Computed values

| formula | symmetry | system | method | remark | result |
|---|---|---|---|---|---|
| tetragonal LaRu2Cu2C | P4/mmm | - | DFT (PBEsol) | - | electronic density of states near the Fermi level (within about 0.2 eV) 0.809 states/eV per atom; G_H 67.70 GPa; VRH Young's modulus 179.9 GPa; elastic stiffness coefficient c11 366.2 GPa; elastic stiffness coefficient c12 93.38 GPa; elastic stiffness coefficient c13 118.2 GPa |
| tetragonal CaInAlTe4 | P4/nbm | - | PET-MAD-S 1.6 (machine-learned potential) | - | G_H 13.73 GPa; VRH Young's modulus 35.17 GPa; elastic stiffness coefficient c11 36.62 GPa; elastic stiffness coefficient c12 24.70 GPa; elastic stiffness coefficient c13 13.50 GPa; elastic stiffness coefficient c33 66.24 GPa |
| orthorhombic Pd4Au | Immm | +1.5% biaxial strain in the (010) plane | HSEsol | - | electronic density of states near the Fermi level (within about 0.2 eV) 0.874 states/eV per atom; strain energy 1.688 meV atom⁻¹; average in-plane normal stress (+ tensile, − compressive) 1.389 GPa |
| hexagonal C40 titanium disilicide | - | - | PET-OMat-S (machine-learned potential) | without LO-TO splitting | maximum zone-center phonon frequency (no LO-TO splitting) 384 1/cm |
| rhombohedral RaNiBr6 | R-3m | - | optB86b-vdW | - | heat of formation -1.24 eV per atom |
| orthorhombic MgAgZn | Imma | - | DFT (r2SCAN) | - | atomic volume 17.4 Å³ per atom |
| hexagonal YPtGe | P6_3mc | - | hybrid DFT (HSE06) | doubtful | atomic volume 19.8 Å³ per atom |
| tetragonal Hf2Nb2Zn | I4/mmm | - | optB86b-vdW | - | heat of formation -0.11 eV per atom |